Calculated properties

clean Ru(0001), reaction AlMe3 → AlMe2* + Me* (AlMe3 = trimethylaluminium) at a full inhibitor layer of butanethiol (bound by BuSH → C4H9S* + ½ H2; 5.7 per nm²), less one molecule per cell,, 10 Pa gas pressure, 1.57 nm² cell; transition-state theory on optB88-vdW//r2SCAN+rVV10 (remark: not checked against measurements; from a constrained structure, not a true saddle; the top may be a constrained point on the way into the layer; with estimated vibrations); log10 of the rate constant of the reaction from the adsorbed state in s⁻¹ (250 °C): 10.9